Within vdW-DF-C09, a substitutional Cr impurity at the Cu site (4-fold site) in α-copper(II) orthovanadate (space group P1̄, no. 2) (1 in 6) (remark: doubtful: the moment doesn't fit the electron count, so bands are partly filled on this k-mesh) is found to have a net spin moment of the cell of 4.411 μB and a largest spin moment on one atom of 3.192 μB.
Within DFT (PBEsol), Cr substituting for Cu (site 1 of 2) in kesterite Cu2ZnSnSe4 (space group I-4) (1 in 8) (remark: doubtful: the moment doesn't fit the electron count, so bands are partly filled on this k-mesh) is found to have a net spin moment of the cell of 4.63 μB and a largest spin moment on one atom of 3.396 μB.
Within r²SCAN+D3(BJ), a neutral N vacancy in tetragonal Al₃BN₂P₂ (space group P4̄m2, no. 115) (64-atom cell) is found to have a net spin moment of the cell of 1 μB.
Within DFT-LDA, the neutral Mn self-interstitial in orthorhombic ZnMnF₄ (space group Pnc2, no. 30) (24-atom cell) (remark: not the ground state) is found to have a net spin moment of the cell of 25 μB and a largest spin moment on one atom of 4.887 μB.
Within DFT (PBEsol), a substitutional Sc impurity at the Ba site (10-fold site) in tetragonal Ba₃SiO₅ (tribarium silicate) (space group I4/mcm, no. 140) (1 in 12) is found to have a net spin moment of the cell of 1 μB and a largest spin moment on one atom of 0.063 μB.
Within HLE16, a neutral Pt-on-Ni antisite (site 3 of 3) in PtNi3O6 (space group R3) (40-atom cell) is found to have a net spin moment of the cell of 0.004 μB and a largest spin moment on one atom of 1.415 μB.
Within DFT-LDA, Ti substituting for Nb in Cs2AgNbSe4 (space group Fddd) (1 in 4) (remark: doubtful) is found to have a net spin moment of the cell of 0.900 μB.
Within DFT (r2SCAN), a substitutional P impurity at the Se site in a sheet of MoSSe (1 in 12) is found to have a net spin moment of the cell of 1 μB and a largest spin moment on one atom of 0.252 μB.
Within r²SCAN+D3(BJ), a substitutional Ru impurity at the Si site in ilmenite-type magnesium metasilicate (1 in 14) is found to have a net spin moment of the cell of 2 μB and a largest spin moment on one atom of 1.281 μB.
Within DFT (r2SCAN), a neutral Y vacancy in YAgHfS4 (space group Imma) (28-atom cell) (remark: doubtful: the moment doesn't fit the electron count, so bands are partly filled on this k-mesh) is found to have a net spin moment of the cell of 0.556 μB and a largest spin moment on one atom of 0.079 μB.
A neutral N vacancy (site 6 of 6) in In2AlN3 (space group Cm) (36-atom cell) was studied in DFT (PBEsol) (remark: doubtful), where its net spin moment of the cell equals 0.231 μB and its largest spin moment on one atom equals 0.012 μB.
Within DFT-LDA, a substitutional Au impurity at the Sc site in orthorhombic YScO₃ (yttrium scandate) (space group Pnma, no. 62) (1 in 8) is found to have a net spin moment of the cell of 1.953 μB and a largest spin moment on one atom of 0.807 μB.
A substitutional Zn impurity at the Ga site (6-fold site) in orthorhombic Ga₂Ca₂O₅ (space group Ima2, no. 46) (1 in 8) was studied in DFT (r2SCAN) (remark: doubtful: the moment doesn't fit the electron count, so bands are partly filled on this k-mesh), where its net spin moment of the cell equals 0.778 μB and its largest spin moment on one atom equals 0.122 μB.
Neutral H in an interstitial position in tetragonal IrNaK₂Cl₆ (space group I4/m, no. 87) (30-atom cell) was studied in DFT (PBEsol), where its net spin moment of the cell equals 1 μB.
Within SCAN, a neutral Ba vacancy in Ba2OsH6 (space group Fm-3m) (36-atom cell) is found to have a net spin moment of the cell of 2 μB and a largest spin moment on one atom of 0.464 μB.
Neutral antisite Al on the Cr sublattice (site 2 of 2) in rhombohedral AlCr₂ScS₆ (space group R3, no. 146) (30-atom cell) was studied in TM, where its net spin moment of the cell equals 15.01 μB and its largest spin moment on one atom equals 2.897 μB.
A substitutional Ti impurity at the Ga site (site 1 of 2) in monoclinic Ga₄SrO₇ (space group C2/c, no. 15) (1 in 8) was studied in mBEEF, where its net spin moment of the cell equals 0.996 μB and its largest spin moment on one atom equals 0.867 μB.
Within DFT (PBEsol), a substitutional As impurity at the S site (site 2 of 3) in hexagonal CuY₃SiS₇ (space group P6₃, no. 173) (1 in 14) (remark: doubtful) is found to have a net spin moment of the cell of 0.209 μB and a largest spin moment on one atom of 0.044 μB.
Within DFT (PBEsol), a substitutional Sb impurity at the Mg site (next to 3 Se and 1 Te) in monoclinic Cd₄Mg₂Se₃Te₃ (space group Cm, no. 8) (1 in 6) (remark: doubtful: the moment doesn't fit the electron count, so bands are partly filled on this k-mesh) is found to have a net spin moment of the cell of 0.750 μB and a largest spin moment on one atom of 0.237 μB.
Within DFT (PBEsol), the neutral O self-interstitial in ferrous pseudobrookite (iron dititanate) (48-atom cell) is found to have a net spin moment of the cell of 26 μB and a largest spin moment on one atom of 3.567 μB.
A substitutional Cl impurity at the Se site (next to 3 Cd and 1 Zn) in trigonal ZnCd₂SeTe₂ (space group P3m1, no. 156) (1 in 6) was studied in DFT (PBEsol) (remark: doubtful), where its net spin moment of the cell equals 0.232 μB and its largest spin moment on one atom equals 0.011 μB.
Within r²SCAN+rVV10, a substitutional Cd impurity at the In site in trigonal Ga₇InSe₆S₂ (space group P3m1, no. 156) (1 in 4) (remark: doubtful) is found to have a net spin moment of the cell of 0.333 μB and a largest spin moment on one atom of 0.018 μB.
A neutral F vacancy in trigonal RhLi₂O₂F (space group P3̄m1, no. 164) (54-atom cell) was studied in GAM, where its net spin moment of the cell equals 1 μB and its largest spin moment on one atom equals 0.093 μB.
Within MS0, K substituting for Nb in ferroelectric LiNbO3 (space group R3c) (12.5% K) is found to have a net spin moment of the cell of 4 μB and a largest spin moment on one atom of 0.728 μB.
Within AM05, a substitutional Ni impurity at the Si site in wurtzite-stannite Cu₂MgSiS₄ (1 in 4) is found to have a net spin moment of the cell of 1.998 μB and a largest spin moment on one atom of 0.960 μB.
Within LDA+U, a neutral He interstitial in LiSrCuF6 (space group P312) (27-atom cell) is found to have a net spin moment of the cell of 6 μB and a largest spin moment on one atom of 1.173 μB.
A substitutional Pb impurity at the Ga site in tetragonal GaInLi₂S₄ (space group I4̄, no. 82) (1 in 4) was studied in r²SCAN+rVV10 (remark: doubtful: the moment doesn't fit the electron count, so bands are partly filled on this k-mesh), where its net spin moment of the cell equals 0.778 μB and its largest spin moment on one atom equals 0.127 μB.
Within hybrid DFT (HSE06), a substitutional Fe impurity at the Au site in hexagonal Au₂Nb (space group P6/mmm, no. 191) (1 in 18) (remark: doubtful) is found to have a net spin moment of the cell of 1.558 μB.
A substitutional P impurity at the O site (site 3 of 4) in monoclinic AsNbO₄ (space group Pc, no. 7) (1 in 16) was studied in PBEsol+SOC, where its net spin moment of the cell equals 1 μB, its largest spin moment on one atom equals 0.357 μB and its largest orbital moment on one atom, in size equals 0.001 μB.
Within DFT (PBEsol), a substitutional Cr impurity at the Ag site in hexagonal AgAlO₂ (silver aluminum oxide) (space group P6₃/mmc, no. 194) (1 in 8) is found to have a net spin moment of the cell of 4.995 μB and a largest spin moment on one atom of 3.346 μB.
Neutral antisite In on the As sublattice (site 1 of 4) in tetragonal Ga₆InAs₇ (space group I4̄m2, no. 119) (28-atom cell) was studied in PBEsol+D3 (remark: doubtful), where its net spin moment of the cell equals 0.271 μB and its largest spin moment on one atom equals 0.073 μB.
Within DD-r²SCANH, a substitutional In impurity at the Si site (site 1 of 2) in tetragonal BeMgSi₂P₄ (space group I4̄, no. 82) (1 in 10) (remark: doubtful) is found to have a net spin moment of the cell of 0.500 μB and a largest spin moment on one atom of 0.040 μB.